CoPd (No. 65); DFT-r2SCAN; imaginary part of the interband dielectric function at 0.5 eV 42; imaginary part of the interband dielectric function at 0.75 eV 36; imaginary part of the interband dielectric function at 1 eV 35; imaginary part of the interband dielectric function at 1.25 eV 35; imaginary part of the interband dielectric function at 1.5 eV 26; imaginary part of the interband dielectric function at 2 eV 23
Y4IrAg (No. 216); DFT-r2SCAN; reflectance at a wavelength of 450 nm 60 %; reflectance at a wavelength of 550 nm 55 %; reflectance at a wavelength of 633 nm 51 %; reflectance at a wavelength of 650 nm 51 %
Ni4IrZn3 (No. 51); DFT-r2SCAN; V/N 11.9 Å³/atom
Ti3Pd4In (Pmma); DFT-r2SCAN; In 5p PDOS per atom integrated over occupied states 2.6; indium 5p band centre (filled states only, Fermi level at zero) -3.36 eV
Rb2KSnF6 (R-3m); DFT-r2SCAN; average partial charge on rubidium by Bader partitioning 0.91 e; average partial charge on potassium by Bader partitioning 0.89 e; average partial charge on tin by Bader partitioning 2.22 e; average partial charge on fluorine by Bader partitioning -0.82 e
LaCo2Sb2 (P4/nmm); DFT-r2SCAN; avg. Im ε_inter for λ from 800 to 2500 nm 23
Sr2AgAu3Zn4 (No. 115); DFT-r2SCAN; free-carrier plasma frequency 5.15 eV; RMS Fermi velocity 7.18 ×10⁵ m/s; bulk resistivity × electron mean free path 14.1 ×10⁻¹⁶ Ω m²; plasma frequency along the direction where it is lowest 4.19 eV; highest plasma frequency ω_p in any direction 5.57 eV; best-axis ρλ 11.7 ×10⁻¹⁶ Ω m²
YIrSn (No. 62), 193Ir nuclear gamma resonance (NGR) spectrum; DFT-r2SCAN; Ir isomer shift relative to Ir metal 0.53 mm/s
BiVO(PO4) (No. 2); r2SCAN+U; P 3p PDOS per atom integrated over occupied states 1.0; occupied P 3p band centre relative to the VBM -7.94 eV; O 2p PDOS per atom integrated over occupied states 5.0; occupied O 2p band centre relative to the VBM -5.53 eV
AsPS3 (Ima2); r2SCAN + spin-orbit coupling; valence-band spin splitting 0.00 meV; valence-band spin-splitting coefficient α 0.08 eV Å; spin splitting Δ_CB 0.00 meV; spin-splitting coefficient α_CB 0.10 eV Å
Y5Ag2Bi (I4/mcm); DFT-r2SCAN; σ_abs/V for a small spherical nanoparticle in water at λ = 400–700 nm 23 μm²/μm³; σ_abs/V for a small spherical nanoparticle in water at λ = 700–1350 nm 7.0 μm²/μm³
YScTi2Ge2 (P4mm); DFT-r2SCAN (remark: metallic, and in good metals electrons carry most of the heat); ratio of bulk modulus to shear modulus 1.58; longitudinal wave velocity 5.84 km/s; transverse elastic wave velocity v_t 3.42 km/s; mean sound velocity v_m 3.79 km/s; Debye temperature 417 K; minimum lattice thermal conductivity 0.96 W m-1 K-1
MgCrB4 (No. 191); DFT-r2SCAN; CIELAB lightness L* 72; CIE a* 4; CIELAB b* -2; C* (CIELAB color) 4
Y3Co2Ge4 (No. 12); DFT-r2SCAN; shear elastic modulus 60.1 GPa; Young's modulus E 150 GPa; transverse contraction ratio 0.24; mass density 6.62 g/cm³; bulk modulus 97.2 GPa; elastic anisotropy index Aᵁ 0.49
Ca2PdAu (No. 225); DFT-r2SCAN; real permittivity ε′ at 633 nm -13; dielectric loss factor ε″ at 633 nm wavelength 10
Hg3MnO2F6 (No. 164); r2SCAN+U+rVV10; net magnetic moment μ 0.00 μB per atom